First-principles data

Compound & Space group & System & Method & Remark & Result \\
\hline
Pt$_{2}$CdGa & P4/mmm & - & AM05 & doubtful & mean Fermi velocity 7.539 10⁵ m/s \\
CaMg2PAs & P3m1 & - & PET-OMat-S (machine-learned potential) & - & shear modulus (Hill average) 37.69 GPa; Young's modulus (Hill average) 91.07 GPa; elastic constant C11 106.6 GPa; elastic constant C12 34.32 GPa; elastic constant C13 25.49 GPa; elastic constant C33 87.86 GPa \\
In$_{2}$PN & P3m1 & - & r2SCAN & - & formation energy -0.07 eV/atom \\
PbCd2SeTe2 & Cm & +1.5% uniaxial strain along [010], other dimensions held & PBEsol & - & calculated smallest direct gap 1.403 eV \\
W$_{2}$MoS$_{5}$Te & Cm & - & B3LYP+SOC & - & calculated smallest direct gap 2.220 eV \\
molybdenum diarsenide & Pa-3 & - & vdW-DF-C09 & - & net magnetic moment 0.68 μB/atom \\
Ag2ZnSiSSe3 & Cm & -2.4% biaxial strain in the (100) plane & LDA & - & energy relative to the unstrained cell 8.531 meV/atom; mean in-plane stress, positive in tension -2.458 GPa \\
TiNiPd$_{2}$ & P4/mmm & - & TM & - & calculated band gap 0.00 eV \\